With HSE06, we obtain for Ag5VO4F2 in Amm2 a calculated E_gap of 1.99 eV. With HSE06, we obtain for Co(VO)2(PO4)2 in P2_1/c a calculated E_gap of 3.36 eV. With HSE06, we obtain for Hg3PuO2F6 in Cmmm a calculated E_gap of 2.51 eV. With r²SCAN, we obtain for La3In3Al2 in Cmcm a calculated E_gap of 0.00 eV. Calculations on ScFeCo in Imma with HSE06 yield a calculated E_gap of 0.00 eV. With HSE06, we obtain for Fe(C4H4N8)(SCN)2·2H2O in P-1 a calculated E_gap of 1.84 eV. Calculations on Tm(OH)2Cl in Pnma with HSE06 (remark: 4f levels left out) yield a calculated E_gap of 6.31 eV. Calculations on VCr2Rh5 in I4/mmm with r²SCAN yield a calculated E_gap of 0.00 eV.